crystal & case & theory & remark & initial-state adsorption energy E_ads (negative values indicate binding) [eV] \\
\hline
(101) surface of α-cristobalite SiO2 with 4.9 F/nm² & etch step (*O)SiF3 + H(g) → *O• + SiHF3(g) (H• breaking the last Si-O back bond, from the Si side; once the site has reacted with 2 HF), 1.63 nm² cell & r2SCAN+rVV10 & not checked against measurements & -0.07 \\